1. 4H-CSi, manganese on the carbon site, 4H polytype, quasi-cubic (k) C site, charge +2, 3 unpaired electrons, Mn relaxed off the site, like an interstitial beside a vacancy, no free-carrier scattering, 1e20 defects/cm³, 300 K, relaxation-time approximation: PBEsol (partly with r2SCAN force constants) + T-matrix and Boltzmann transport (remark: the same calculation in r2SCAN missed its lab check on dopants that give free carriers; the defect's scattering is probably a little low; leaves out scattering by the defect's spin or reorientation; from a small supercell, whose images affect the defect strongly) vibrational frequency below which modes carry 50% of the phonon heat flux 2.1 THz, phonon mean-free-path threshold below which 50% of heat conduction occurs 1200 nm